Computed values

rev-vdW-DF2 on r2SCAN+rVV10 geometries run on hydrogenated amorphous silicon nitride (SiN:H) with 20% H (modelled as Si44N62H26), one CH4 molecule, at one cell's bottleneck, in a ring of 6 Si and 6 N atoms, centred 0.89 Å from the nearest atom of the undisturbed glass, closest contact H to N 1.86 Å (remark: not checked against measurements; the glass is a bond-switching model) finished: permeation barrier (highest point on the lowest-barrier path through the glass, relative to the free gas) = 4.58 eV, diffusion activation energy E_D (maximum along the most favourable pathway through the glass, measured from the most stable site) = 5.02 eV
r2SCAN on r2SCAN+rVV10 geometries run on carbon-bridged OSG (SiCOH) with bridging CH₂:O = 1:3 (model Si₃₂C₁₆O₄₈H₃₂), one CO molecule, bottleneck of one simulation box, ring composition Si7C1O6, nearest atom of the unperturbed glass 2.02 Å from the center, minimum guest–host separation r(O···H) = 2.13 Å (remark: not checked against measurements; the glass is a bond-switching model) finished: permeation barrier (highest point on the lowest-barrier path through the glass, relative to the free gas) = 1.24 eV, diffusion activation energy E_D (maximum along the most favourable pathway through the glass, measured from the most stable site) = 1.36 eV
r2SCAN on r2SCAN+rVV10 geometries run on densified amorphous SiO2, one Ar atom, at one cell's bottleneck, in a ring of 10 Si and 10 O atoms, centred 1.99 Å from the nearest atom of the undisturbed glass, closest contact Ar to O 2.53 Å (remark: not checked against measurements; the glass is a bond-switching model) finished: permeation barrier (highest point on the lowest-barrier path through the glass, relative to the free gas) = 2.60 eV, diffusion activation energy E_D (maximum along the most favourable pathway through the glass, measured from the most stable site) = 2.31 eV
rev-vdW-DF2 on r2SCAN+rVV10 geometries run on amorphous organosilicate dielectric (SiCOH) averaging 0.67 methyl groups per silicon atom (simulated as Si₂₇C₁₈O₄₅H₅₄), one HF molecule, at the bottleneck in one periodic cell, closest contact 2.08 Å between H of the gas and O of the glass, opening centred 1.94 Å from the nearest atom of the undisturbed structure (remark: not checked against measurements; the glass is a bond-switching model; one of the path's saddles is unconfirmed, so the barrier may be too low; a lower path may be missing) finished: permeation barrier (highest point on the lowest-barrier path through the glass, relative to the free gas) = -0.10 eV, diffusion activation energy E_D (maximum along the most favourable pathway through the glass, measured from the most stable site) = 0.44 eV